the reaction MoO(CH3)Cl2* → MoO(CH3)Cl* + Cl* on Mo(110) / optB88-vdW//rev-vdW-DF2 (remark: the same calculation in rev-vdW-DF2 missed its lab check; a bond is so stretched that an adsorbate may be little more than its pieces) / activation energy from the adsorbed reactant: 0.12 eV
the reaction CO* → C* + O* on Ru(0001) precovered with 5.9 CO per nm², 1.02 nm² cell / rev-vdW-DF2 (remark: this method missed its lab check on clean surfaces' barriers) / activation energy from the adsorbed reactant: 2.02 eV / reverse activation barrier from the separately adsorbed products: 2.11 eV / transition-state destabilization relative to the clean surface, both energies referenced to the gas (positive = less stable): 0.12 eV